Simulation summary

At the PET-MAD-S 1.6 (machine-learned potential) level, CdZnO2 (Cm) (-1% biaxial strain in the (001) plane) shows a mean atomic volume of 13.8 A^3/atom.
At the PBEsol level, RhNiAl2 intermetallic (#123) shows a lowest optical-branch frequency at the BZ center (negative for an imaginary mode) of 154.4 1/cm.
At the LDA level, tetragonal PbO shows an electron band mass of 0.32 mₑ.
At the PBE level, Zn3Bi2 (Pn-3m) (remark: doubtful) shows an average DOS within approximately ±0.2 eV of the Fermi level of 0.285 states/eV per atom.